1. Sb2S2Se in R-3m: r2SCAN+D3(BJ) E$_{form}$ -0.27 eV atom⁻¹
2. In2TaAlB8 in P6/mmm: r²SCAN E$_{form}$ 0.01 eV atom⁻¹
3. ScAg$_2$Sb in P4/mmm: r²SCAN E$_{form}$ -0.40 eV atom⁻¹
4. BaAsO$_3$ in Fm$\bar{3}$m: HSE E$_{form}$ -1.85 eV atom⁻¹